BaSr2Pd2 (Cmc21), (100) surface, 8.9 Å film / HSE06 hybrid DFT / density of states within about 0.2 eV of the Fermi level 0.432 states/eV per atom
AlAu2 (Fm-3m), (110) slab, 4.2 Å slab / HSE03 / density of states within about 0.2 eV of the Fermi level 0.286 states/eV per atom
Zn2IrMg2 (C2/c), (110) slab, 8.5 Å slab / r2SCAN-L / density of states within about 0.2 eV of the Fermi level 0.391 states/eV per atom
PtLaGe3 (P2/m), (100) slab, 12.7 Å slab / rev-vdW-DF2 / density of states within about 0.2 eV of the Fermi level 0.424 states/eV per atom